Within r2SCAN meta-GGA, LuWN3 (space group Ama2, #40) (remark: doubtful) is found to have a hole mass (harmonic mean over directions) of 0.809 m_e.
NaN3 (space group I4/mcm, #140) was studied in r²SCAN+D3(BJ), where its hole mass (harmonic mean over directions) equals 1.462 m_e.
CaInSCl (space group R3m) was studied in optPBE-vdW, where its hole mass (harmonic mean over directions) equals 0.804 m_e.
B5NAs4 (space group Imm2, #44) was studied in TM, where its hole mass (harmonic mean over directions) equals 0.240 m_e.
IrPSe (space group P2_13, #198) was studied in OFR2, where its hole mass (harmonic mean over directions) equals 0.500 m_e.
Within r²SCAN+SOC, Cu2ZnSiS3Se (space group Cm, #8) is found to have a hole mass (harmonic mean over directions) of 0.587 m_e.
Within r²SCAN+D3(BJ), KAgCaSeS (space group P-1) is found to have a hole mass (harmonic mean over directions) of 2.085 m_e.
Within TASK, BaMgTeSe (space group Pm, #6) is found to have a hole mass (harmonic mean over directions) of 0.488 m_e.